First-principles data

Crystal & Case & Functional & Remark & Highest occupied level of the slab (with Pb in the sixth atomic layer, relative to vacuum) [eV] & Lowest unoccupied level of the slab (with Pb in the sixth atomic layer, relative to vacuum) [eV] & Highest occupied level of the slab (with Pb in the ninth atomic layer, relative to vacuum) [eV] & Lowest unoccupied level of the slab (with Pb in the ninth atomic layer, relative to vacuum) [eV] \\
\hline
H-covered Si(001)-2×1, strained by −3.0% in its plane & neutral Pb atom on Si's site, 2.22 nm² cell & r2SCAN+rVV10 & its k-points omit Γ, so the gap may be too wide & -4.84 & -3.75 & -4.83 & -3.75 \\